DFT results

a regular Hf-O bond near the interface of amorphous HfO2 on monolayer WS2, 2.2 Å into the amorphous HfO2 from interface 1, total charge 0, reaction: Hf-O + HF → Hf-F + H-O
functional: r2SCAN+rVV10
remark: one path at one site in one model; a doubtful saddle; no saddle lies above both ends; not checked against measurements
E_TS relative to neutral site + HF(g): 0.11 eV

normal As-As bond close to the interface between Al2O3 and the As-terminated In0.5Ga0.5As(001) surface, 1.2 Å into the In0.5Ga0.5As from interface 2, the lower As-terminated (001) face of In0.5Ga0.5As against Al2O3, total charge 0, reaction: among the atoms of As-As + HF, a step that breaks As-H, As-As and Al-F and forms As-As, As-H, Al-O, Al-F, O-Al and Al-F
functional: HISS
remark: one path at one site in one model; a more direct path may be much lower; not checked against measurements
E_TS relative to neutral site + HF(g): 0.46 eV

an O vacancy near the interface of nitrided SiO2 on the polar faces of 4H-SiC, 2.3 Å into the amorphous SiO2 from interface 1, the Si face, (0001), of 4H-SiC against nitrided SiO2, total charge 0, reaction: among the atoms of Si-Si + HF, a step that breaks Si-Si and F-H and forms Si-H, Si-H and Si-F
functional: r2SCAN+rVV10
remark: one path at one site in one model; a more direct path may be much lower; not checked against measurements
E_TS relative to neutral site + HF(g): 1.44 eV

regular Hf-O bond near the interface of HfO2/nitrided SiO2 on Si(001), 1.1 Å into the amorphous SiO2 from interface 2, the first interface of SiO2 with HfO2, total charge 0, reaction: Hf-O + HF → Hf-F + H-O
functional: HSE06
remark: one path at one site in one model; a doubtful saddle; may include a change elsewhere in the stack; no saddle lies above both ends; not checked against measurements
E_TS relative to neutral site + HF(g): 1.60 eV

regular Si-Si bond near the SiO2/Si(001) interface (model 2), 1.9 Å into the Si from interface 1, total charge 0, reaction: Si-Si + HF → Si-F + H-Si
functional: r2SCAN
remark: one path at one site in one model; an end point may not be fully relaxed; not checked against measurements
E_TS relative to neutral site + HF(g): 1.39 eV
energy change from the isolated neutral site and gaseous HF to the final state: -0.99 eV